DFT results

formula & symmetry & theory & result \\
\hline
rhombohedral MgIn$_8$Ga$_6$ & R$\bar{3}$, rhombohedral & r²SCAN & unscreened plasma energy of the conduction electrons 5.73 eV; lowest plasmon frequency 11.90 eV; Q$_{LSP}$ (−ε′/ε″) at 633 nm 1.0; solar absorptance α$_s$ (opaque) 20 %; luminous transmittance of a 10 nm thick film 13 %; hyperbolic bandwidth 0.00 eV \\
trigonal Zr$_8$Al$_2$C$_3$N$_3$ & P$\bar{3}$m1, trigonal & r²SCAN & Re(ε) at 633 nm -0.35; imaginary part of the dielectric function at 633 nm 25 \\
Zr2IrGa3 & P63/mmc & r²SCAN & Zr magnetic moment 0.40 Bohr magnetons; Ir magnetic moment 0.22 Bohr magnetons \\
tetragonal HfNi$_4$Si$_2$ & P4$_2$/mnm, tetragonal & r²SCAN & Hf 5d partial density of states at the Fermi level per eV per Hf atom 0.78; Ni 3d partial density of states at the Fermi level per eV per Ni atom 0.67; Si 3p partial density of states at the Fermi level per eV per Si atom 0.34 \\